First-principles data

DFT (r2SCAN) gives Bi$_3$Al$_2$GaInAs (Cm) a magnetization M of 0.0 μ_B/atom.

r2SCAN+rVV10 gives Sn$_2$Zn$_2$Sb$_3$P (C2) a magnetization M of 0.0 μ_B/atom.

HSE06+D3 predicts that ε-GaSe has a magnetization M of 0.0 μ_B/atom.

DFT (r2SCAN) predicts that BiScGaO4 (R-3m) has a magnetization M of 0.0 μ_B/atom.

DFT (r2SCAN) gives silver selenide (AgSe) (R-3m) a magnetization M of 0.0 μ_B/atom.

r2SCAN+rVV10 predicts that CsLaIn4I8 (P1) has a magnetization M of 0.0 μ_B/atom.

DFT (r2SCAN) predicts that CoNiGe4 (P4/mmm) has a magnetization M of 0.0 μ_B/atom.

DFT (r2SCAN) gives yttrium scandium hydride (YScH) (P6$_3$/mmc) (remark: the magnetic order is undecided) a magnetization M of 0.2 μ_B/atom.

hybrid DFT (HSE06) predicts that Ba3Ga3N5 (C2/c) has a magnetization M of 0.0 μ_B/atom.

r2SCAN+rVV10 predicts that thallium scandium selenide (TlScSe$_2$) (R-3m) has a magnetization M of 0.0 μ_B/atom.

DFT (r2SCAN) predicts that La2AlI3 (P4/nmm) (remark: the magnetic order is undecided) has a magnetization M of 0.1 μ_B/atom.

DFT (r2SCAN) gives HeB$_{12}$ (R-3m) a magnetization M of 0.0 μ_B/atom.

r2SCAN+U gives copper molybdenum oxide (Cu$_2$MoO$_4$) (I4$_1$/a) a magnetization M of 0.0 μ_B/atom.

DFT (r2SCAN) predicts that Al$_3$Ga$_3$SrBa$_3$O$_{12}$Te (P1) has a magnetization M of 0.0 μ_B/atom.

DFT (r2SCAN) predicts that potassium calcium niobium oxide (KCa$_3$Nb$_4$O$_{12}$) (Im-3) has a magnetization M of 0.0 μ_B/atom.

DFT (r2SCAN) gives rubidium manganese nitride (RbMnN$_2$) (Fd-3m) a magnetization M of 0.0 μ_B/atom.

r2SCAN+U gives potassium nickel oxide (KNi$_4$O$_8$) (I4/m) a magnetization M of 0.1 μ_B/atom.

r2SCAN+rVV10 predicts that Be$_2$SeS (Pmn2$_1$) has a magnetization M of 0.0 μ_B/atom.

r2SCAN+rVV10 gives lithium hafnium iron arsenide (LiHfFeAs) (F-43m) a magnetization M of 0.0 μ_B/atom.

r2SCAN+rVV10 gives potassium selenide (KSe$_2$) (Cmc2$_1$) a magnetization M of 0.0 μ_B/atom.

DFT (r2SCAN) gives the Co-Be-Al compound CoBe$_4$Al (F-43m) a magnetization M of 0.0 μ_B/atom.

DFT (r2SCAN) gives ZnCd$_2$Mg$_4$Li$_{14}$Si$_7$Te$_{28}$ (I-4) a magnetization M of 0.0 μ_B/atom.

r2SCAN+U+rVV10 gives NiMgGeO$_4$ (Imma) a magnetization M of 0.0 μ_B/atom.

DFT (r2SCAN) predicts that V$_3$TaHf$_3$C$_3$Cl$_8$ (P3m1) has a magnetization M of 0.0 μ_B/atom.